DFT results

interstitial O at the (11-21)[1-100] symmetric tilt grain boundary in hcp Ti, 36-site bicrystal (narrowest width 5.1 Å, GBs 13 Å apart) with one O per 0.25 nm² of GB, stretched normal to the GB plane at 0 K with the lateral cell vectors frozen | r2SCAN meta-GGA (remark: a lower structure of the boundary may exist; the cell's two boundaries interact; the boundary hardly binds this guest, so it's unlikely to reach this coverage; a rearranged structure's, as it gave way in part first, so it may depend much on the loading steps; a magnetic state lies lower at the highest stress) | mean lateral stress (at the highest normal stress, tension positive): 13.7 GPa | shear stress on the boundary plane (at the highest normal stress): 0.8 GPa